Computed values

## Pb3Ga5 [C222], on the lattice of Pb3Sn5
GGA-PBEsol results
remark: doubtful: a control may not isolate what it is meant to, or may not be quite as described
average DOS within approximately ±0.2 eV of the Fermi level: 0.536 states/eV per atom

## intermetallic Fe4CoNi5 [P4/mmm]
GGA-PBEsol results
average DOS within approximately ±0.2 eV of the Fermi level: 0.716 states/eV per atom
spin polarization near the Fermi level: -37.59 %
maximum local spin moment: 2.481 Bohr magnetons

## silicon-II
GGA-PBEsol results
average DOS within approximately ±0.2 eV of the Fermi level: 0.352 states/eV per atom
average band velocity magnitude at EF: 12.64 10⁵ m/s

## intermetallic Au5Zn [R32]
GGA-PBE results
average DOS within approximately ±0.2 eV of the Fermi level: 0.285 states/eV per atom

## SbNbSe4, freestanding sheet
GGA-PBE results
average DOS within approximately ±0.2 eV of the Fermi level: 0.204 states/eV per atom

## Co7GeSi [P3m1], at 9 GPa
SCAN results
average DOS within approximately ±0.2 eV of the Fermi level: 0.646 states/eV per atom
spin polarization near the Fermi level: -44.31 %
maximum local spin moment: 1.831 Bohr magnetons

## TiNbWC3 [P3m1]
r²SCAN results
average DOS within approximately ±0.2 eV of the Fermi level: 0.361 states/eV per atom

## intermetallic Pd2FeCo [Pmm2]
DFT-LDA results
average DOS within approximately ±0.2 eV of the Fermi level: 0.950 states/eV per atom
average band velocity magnitude at EF: 2.903 10⁵ m/s
spin polarization near the Fermi level: -67.91 %
maximum local spin moment: 2.870 Bohr magnetons